formula & case & functional & remark & Ga 2p binding energy measured from the GaAs valence-band maximum minus that of gaseous GaCl3 measured from the vacuum level [eV] \\
\hline
epitaxial AlAs constrained to the in-plane lattice of its GaAs(001) substrate & mean line of the regular Ga atoms inside the GaAs in a stack & r²SCAN ΔSCF on HSE06 geometries & one small model of the interface & -9.43 \\